Computed values

Crystal; Symmetry; Case; Method; Remark; Result
wurtzite aluminum nitride; -; C-for-N substitution neighboring a Ge-for-Al substitution, charge +1, spin 1/2, about Cs symmetry; r2SCAN on HSE06 geometries; -; "net unpaired spin on all aluminum atoms combined 0.10 electrons; net unpaired spin on all carbon atoms combined 0.59 electrons; net unpaired spin on all germanium atoms combined 0.00 electrons; net unpaired spin on all nitrogen atoms combined 0.31 electrons"
h-BN; P63/mmc; Be on B's site next to Be on B's site, at the measured lattice, charge -1, spin 1/2, about C2 symmetry, nucleus: N with 1 B at 1.41 Å and 2 Be at 1.58 Å, with the most spin; hybrid DFT (HSE06); -; "a_iso(¹⁴N) 16.9 MHz; ¹⁴N dipolar HFCC A_dip (A∥ = A_iso + 2A_dip) 35.0 MHz; CQ(¹⁴N) 6.21 MHz; η 0.28; net unpaired spin inside the atomic Voronoi polyhedron 0.706 electrons; s-projected spin magnetization within the atom's PAW sphere 0.015 electrons"
amorphous gallium-zinc oxide (5:1 Ga:Zn); -; "Zn atom (bonded to 4 O; 3.67 Å from the defect) at interstitial H (charge -1; as H on metal; nearest metals Ga at 1.7 Å, Ga at 1.8 Å, Ga at 2.8 Å, Ga at 3.0 Å and Ga at 3.6 Å)"; DFT (r2SCAN); "not checked against measurements; a learned potential made the glass; usually not the lowest form at this charge; includes a lasting rearrangement of the glass; without the cell's charged background, about 0.2 eV higher per unit of positive charge; with the core hole its sign may differ"; "Zn 1s BE shift (initial state only) vs. mean Zn BE of the defect-free film 0.05 eV; Zn 1s binding energy shift in the initial-state approximation, relative to the same atom without the defect -0.10 eV"
substitutional Pd at a top-layer Al site of the Al/Co-terminated CoAl(110) surface; -; -; rev-vdW-DF2; -; "h_Pd above the clean-surface top atomic plane 0.03 Å; Pd off-centering distance 0.03 Å; nearest-neighbor Pd–Co distance 2.52 Å; nearest-neighbor Pd–Al distance 2.76 Å; atoms-in-molecules (AIM) charge of palladium -0.59 e; largest atomic displacement in the host lattice 0.08 Å"
o-hafnia; Pca21; Ti-for-Hf substitution neighboring an O vacancy, charge -2, spin 1, on the O site with 4 Hf at a mean 2.18 Å, about C1 symmetry; r2SCAN on HSE06 geometries; the electron may be partly the host's own; "net unpaired spin on all hafnium atoms combined 0.18 electrons; net unpaired spin on all oxygen atoms combined 0.27 electrons; net unpaired spin on all titanium atoms combined 1.55 electrons"
GaF3(01-12) (5-fold-coordinated site); -; ligand transfer F* + AlH(CH3)2 → H* + AlF(CH3)2, which hands H to a top Ga atom (originally bonded to 5 F), 2.01 nm² cell; r2SCAN+rVV10; "the saddle covers only a later part of the step; the saddle may be that of another motion"; "TS Bader partial charge on the reacting Ga atom 1.89 e; TS Bader partial charge on the reacting F atom -0.78 e; TS Bader partial charge on the reacting Al atom 2.47 e; TS Bader partial charge on the reacting H atom -0.32 e"
SiHCl2 adsorbed on Si-terminated tetragonal WSi2(112) precovered with 12.9 O per nm²; -; 1.24 nm² cell; rev-vdW-DF2; "the surface itself rearranges; may include a further rebuilding of the surface"; "net atoms-in-molecules (AIM) charge of the adsorbate -0.27 e; change in work function due to adsorption -0.11 eV; wavenumber of the stiffest harmonic adsorbate mode 2183 cm^-1"
substitutional nitrogen (N_O) near the interface in an amorphous SiO2-on-InGaZnO4 stack, both layers amorphous; -; 3.0 Å into the amorphous InGaZnO4 from interface 1, at a site bonded to 1 Ga + 1 In + 2 Zn, Fermi level at the VBM of amorphous InGaZnO4, against N2 molecules and O2 molecules; HISS; "one site in one model; includes a wider rearrangement of the stack; its depth differs with its charge; not checked against measurements"; ΔEf, charge state +1 1.98 eV